GW (G0W0 from PBE) run on lithium aluminum disulfide [P3m1] finished: calculated smallest direct gap = 3.221 eV
PBE run on ordered LiTa0.5Nb0.5O3 [P4/m] finished: mean electron effective mass = 0.46 m_e